First-principles data

[hybrid DFT (HSE06)] Be₃ZnCd₂Se₃Te₃ in P31m, No. 157 (remark: doubtful: it includes the strain energy of another functional's geometry): energy of mixing from BeCdSeTe and BeZnSeTe in the P3m1 structure = -1.549 meV/atom